Computed values

We ran r2SCANh on In31SnN32 (indium tin nitride) (space group Pm-3m) and found that its formation energy is 0.09 eV per atom. When FeZn6 intermetallic (space group Fm-3m) is calculated with r²SCAN, the formation energy is 0.01 eV per atom.